{"compound": "GaLuO3", "space_group": "P63/mmc, hexagonal", "method": "MACE-MPA-0 (machine-learned potential)", "heat of formation [eV per atom]": -2.54}
{"compound": "SnCSi2O8", "space_group": "P3m1", "system": "at 6 GPa", "method": "DFT (PBEsol)", "(V − V0)/V0 [%]": -3.910}
{"compound": "Nb2RhCoAl4", "space_group": "R-3m, rhombohedral", "system": "at a pressure of 12 GPa", "method": "DFT (PBE)", "magnetic moment [μB per atom]": 0.56}
{"compound": "Pb2ScNbO6", "space_group": "Pmm2", "method": "rev-vdW-DF2", "remark": "doubtful", "electron band mass [mₑ]": 0.94}
{"compound": "ScInGaAlS6", "space_group": "R3", "method": "PBE0", "calculated minimum direct energy gap [eV]": 3.446}
{"compound": "4H-SiC", "space_group": "P63mc, hexagonal", "system": "+0.5% (10-10) biaxial strain", "method": "PBE0@PBE", "calculated band-gap energy [eV]": 3.72, "lab value": "unstrained SiC (4H, P63mc): band gap 3.3 eV (indirect)"}
{"compound": "NaLiClBr", "space_group": "R3m, rhombohedral", "system": "uniaxial strain ε = -2.25% along [0001]", "method": "HSE06@PBE", "calculated minimum direct energy gap [eV]": 5.710}
{"compound": "MgCdHg2Se4", "space_group": "Pmm2, orthorhombic", "method": "DFT (PBEsol)", "calculated band-gap energy [eV]": 0.29}
{"compound": "Y3InN4", "space_group": "Pm-3m, cubic", "method": "DFT (PBEsol)", "average volume per atom [A^3/atom]": 14.0}
{"compound": "GdGa3B3", "space_group": "R3m, rhombohedral", "method": "DFT (r2SCAN)", "remark": "doubtful: it includes the strain energy of another functional's geometry", "heat of formation [eV per atom]": 0.14}
{"compound": "SnGeSeTe", "space_group": "R3m, rhombohedral", "system": "applied [0001]–[1-100] shear of +1.12%", "method": "PET-OMat-S (machine-learned potential)", "total energy per atom referenced to zero strain [meV per atom]": 0.241, "shear stress component [GPa]": 0.238}
{"compound": "HfTiSe2Te2", "system": "sheet, -2% biaxial strain in its plane", "method": "DFT (PBEsol)", "remark": "doubtful", "workfunction [eV]": 4.94}